First-principles data

compound  symmetry  theory  result  lab value
Ag2Nb4O11  Cmm2  r²SCAN  heat of formation -2.40 eV atom⁻¹  -
SnTe  #36  r2SCAN+rVV10 with independent particles and HSE06's gap, at long wavelengths  static birefringence Δn (IPA) 0.917; long-wavelength refractive index (IPA) 4.57  SnTe (Fm-3m): refractive index = 6.5